| Crystal | Symmetry | Method | Field gradient Vzz (Au) [×10²¹ V/m²] | Field gradient's asymmetry (Au) | Quadrupole coupling size (Au) [MHz] | Highest NQR line (Au) [MHz] |
|---|---|---|---|---|---|---|
| Ag₇Au₃Al | P3m1, No. 156 | r²SCAN | 11.5 | 1 | 152 | 87.7 |
| V₃Au₂ | I4/mmm, No. 139 | r²SCAN | -11.7 | 0.01 | 155 | 77.4 |